LaHf2Co9 in R-3m / DFT-r2SCAN / 5d orbital population per La atom (occupied states): 2.8 / centroid of the occupied La 5d PDOS (EF = 0): -2.94 eV / 4f orbital population per La atom (occupied states): 0.3 / centroid of the occupied La 4f PDOS (EF = 0): -1.95 eV / 5d orbital population per Hf atom (occupied states): 3.1 / centroid of the occupied Hf 5d PDOS (EF = 0): -2.81 eV
NdEuCuS3 in Pnma / DFT-r2SCAN / 3p orbital population per S atom (occupied states): 4.7 / mean energy of the filled sulfur 3p states measured from the valence band edge: -4.15 eV
BrH2I3K6 in C2/m, no. 12 / r²SCAN+rVV10 / 3p orbital population per K atom (occupied states): 6.0 / mean energy of the filled potassium 3p states measured from the valence band edge: -13.01 eV / 1s orbital population per H atom (occupied states): 1.6 / mean energy of the filled hydrogen 1s states measured from the valence band edge: -0.13 eV / 5p orbital population per I atom (occupied states): 5.7 / mean energy of the filled iodine 5p states measured from the valence band edge: -1.27 eV
Au3Rb2Sn2 in P21/c, no. 14 / DFT-r2SCAN / 4p orbital population per Rb atom (occupied states): 6.0 / centroid of the occupied Rb 4p PDOS (EF = 0): -12.38 eV / 5d orbital population per Au atom (occupied states): 9.7 / centroid of the occupied Au 5d PDOS (EF = 0): -4.28 eV / 5s orbital population per Sn atom (occupied states): 1.6 / centroid of the occupied Sn 5s PDOS (EF = 0): -7.46 eV
KIr(HF2)F4 in P1 / DFT-r2SCAN / 2p orbital population per F atom (occupied states): 5.6 / mean energy of the filled fluorine 2p states measured from the valence band edge: -4.65 eV
BrIOSr2 in C2/m, no. 12 / r²SCAN+rVV10 / 2p orbital population per O atom (occupied states): 5.4 / mean energy of the filled oxygen 2p states measured from the valence band edge: -0.38 eV / 5p orbital population per I atom (occupied states): 5.7 / mean energy of the filled iodine 5p states measured from the valence band edge: -1.62 eV / 4p orbital population per Br atom (occupied states): 5.7 / mean energy of the filled bromine 4p states measured from the valence band edge: -2.20 eV
BrCu6O8Tl in Fm-3m, no. 225 / DFT-r2SCAN / 4p orbital population per Br atom (occupied states): 5.7 / centroid of the occupied Br 4p PDOS (EF = 0): -2.35 eV / 2p orbital population per O atom (occupied states): 5.0 / centroid of the occupied O 2p PDOS (EF = 0): -4.17 eV
CoPdTiZn in P4mm, no. 99 / DFT-r2SCAN / 3d orbital population per Zn atom (occupied states): 10 / centroid of the occupied Zn 3d PDOS (EF = 0): -7.46 eV
Bi2Pd2ScY in Pm, no. 6 / DFT-r2SCAN / 6s orbital population per Bi atom (occupied states): 1.6 / mean energy of the filled bismuth 6s states measured from the valence band edge: -11.71 eV / 6p orbital population per Bi atom (occupied states): 3.8 / mean energy of the filled bismuth 6p states measured from the valence band edge: -3.28 eV
Ag3Au2Zn3 in Pmmm / DFT-r2SCAN / 4d orbital population per Ag atom (occupied states): 9.9 / centroid of the occupied Ag 4d PDOS (EF = 0): -5.16 eV / 5d orbital population per Au atom (occupied states): 9.8 / centroid of the occupied Au 5d PDOS (EF = 0): -4.95 eV / 3d orbital population per Zn atom (occupied states): 10 / centroid of the occupied Zn 3d PDOS (EF = 0): -7.83 eV
EuIBr in Pnma / r²SCAN+rVV10 / 5d orbital population per Eu atom (occupied states): 1.2 / 4f orbital population per Eu atom (occupied states): 7.0 / mean energy of the filled europium 4f states measured from the valence band edge: -0.08 eV / 5p orbital population per I atom (occupied states): 5.3 / mean energy of the filled iodine 5p states measured from the valence band edge: -3.75 eV / 4p orbital population per Br atom (occupied states): 5.4
Cl6Cs2HgSr in Fm-3m, no. 225 / r²SCAN+rVV10 / 5p orbital population per Cs atom (occupied states): 6.0 / mean energy of the filled cesium 5p states measured from the valence band edge: -6.29 eV / 5d orbital population per Hg atom (occupied states): 10 / mean energy of the filled mercury 5d states measured from the valence band edge: -4.93 eV / 3p orbital population per Cl atom (occupied states): 5.7 / mean energy of the filled chlorine 3p states measured from the valence band edge: -1.19 eV